Calculated properties

DFT-HSE06 gives Tl2Ti(IO3)6 in R-3 an ε∞ of 4.18, an index of refraction of 2.04, an optical birefringence of 0.019, a sub-gap reflectivity R of 0.118 and an electronic polarizability of 53.4 Å³ per formula unit.
r2SCAN and r2SCAN+rVV10 gives BiNbF10 in P-1, #2 an ε∞ of 2.35, an ε_ionic of 4.34, an index of refraction of 1.53, an optical birefringence of 0.022, a sub-gap reflectivity R of 0.044 and an electronic polarizability of 13.1 Å³ per formula unit.
DFT-HSE06 predicts that Li8CeO6 in R-3, #148 has an ε∞ of 3.23, an index of refraction of 1.80, an optical birefringence of 0.035, a sub-gap reflectivity R of 0.081 and an electronic polarizability of 14.7 Å³ per formula unit.
DFT-HSE06 predicts that Mg4GeSi in P4/mmm, #123 has an ε∞ of 13.2, an index of refraction of 3.63, an optical birefringence of 0.001, a sub-gap reflectivity R of 0.322 and an electronic polarizability of 24.5 Å³ per formula unit.